Crystal, Case, Functional, Remark, "Infrared intensity per cell, sum of the two in-plane polarizations [km/mol]"
(NH2 + H)/Si(100)-(2×1) with one pair on every dimer and all pairs oriented alike along the row, "band of the antisymmetric N-H stretch of weakly hydrogen-bonded NH2 bonded to Si (one mode per cell) at the reacting site after the step N-H* + SiMe3(NMe2) → N-SiMe3* + HNMe2, cell area 1.2 nm²", PBEsol, "not checked against measurements; the product may have lower forms; rough, from few k-points", 68